Q: What does r²SCAN+rVV10 give for Ca2SeAt2 [R-3m]?
A: The ΔEf is -1.86 eV per atom.

Q: What does r²SCAN give for Y4RuCu2In [R-3m]?
A: The V/N is 22.0 Å^3/atom.

Q: What does r²SCAN+rVV10 give for C13H16N2S [P-1, No. 2]?
A: The band-gap shift per unit pressure is -118 meV/GPa, the calculated V(dE_g/dV) is 1.24 eV, the calculated slope of the minimum direct gap vs. ln(V/V0) is 0.97 eV and the inverse volume compressibility is 10.5 GPa.

Task: estimate the r²SCAN+U shifted to the HSE06 gap result for W3MnCs2O12 [R-3m, No. 166].
Answer: ordinary index no at 589 nm (E ⊥ c) 2.33 and index of refraction along c at a wavelength of 589 nm 2.51